First-principles data

We ran r2SCAN+U+rVV10 on NbVCl6 (P-31m) and found that its density is 3.02 g/cm³ and its energy above competing phases is 41 meV/atom.
When In2 Te8 Zn5 (I-4m2, no. 119) is calculated with r2SCAN+rVV10, the density is 5.70 g/cm³, the energy above competing phases is 10 meV/atom and the cohesive energy is 2.72 eV/atom.
We ran r2SCAN meta-GGA on Hf2ZrSi2 (Pmc21) and found that its density is 9.20 g/cm³, its energy above competing phases is 1 meV/atom, its cohesive energy is 6.43 eV/atom and its states at Fermi level is 0.68 per eV per atom.
We ran r2SCAN meta-GGA on Ge1 Mn2 Ni5 (P4/mmm, no. 123) and found that its density is 8.63 g/cm³, its energy above competing phases is 39 meV/atom, its cohesive energy is 4.43 eV/atom and its states at Fermi level is 0.50 per eV per atom.
We ran r2SCAN meta-GGA on orthorhombic dicalcium germanide and found that its density is 3.04 g/cm³, its energy above competing phases is -74 meV/atom and its cohesive energy is 3.41 eV/atom.
When ZnMo2O4 (Fd-3m) is calculated with r2SCAN+U, the density is 6.34 g/cm³ and the energy above competing phases is -16 meV/atom.
We ran r2SCAN meta-GGA on Hf5 N5 Sc1 (C2/m, no. 12) and found that its density is 12.12 g/cm³, its energy above competing phases is 32 meV/atom, its cohesive energy is 7.25 eV/atom and its states at Fermi level is 0.34 per eV per atom.
We ran r2SCAN meta-GGA on Co2 Cu3 Ni6 (R-3m, no. 166) and found that its density is 9.27 g/cm³, its energy above competing phases is 34 meV/atom, its cohesive energy is 4.44 eV/atom and its states at Fermi level is 0.77 per eV per atom.
We ran r2SCAN meta-GGA on C2 Tb2 Te1 (C2/c, no. 15) and found that its density is 7.67 g/cm³, its energy above competing phases is -41 meV/atom and its states at Fermi level is 0.20 per eV per atom.
When Ca1 Mn16 O32 (P1, no. 1) is calculated with r2SCAN+U, the density is 4.37 g/cm³ and the energy above competing phases is 13 meV/atom.
Experimentally, Ge3N4 (rhombohedral, R-3) has a density of 5.25 g/cm³ (pycnometry). When beta-germanium nitride (P6_3/m, no. 176) is calculated with r2SCAN meta-GGA, the density is 5.27 g/cm³, the energy above competing phases is -155 meV/atom and the cohesive energy is 4.56 eV/atom.
When Ge1 Ni2 Sr1 (P6_3/mmc, no. 194) is calculated with r2SCAN meta-GGA, the density is 6.06 g/cm³, the energy above competing phases is 1 meV/atom, the cohesive energy is 4.16 eV/atom and the states at Fermi level is 0.55 per eV per atom.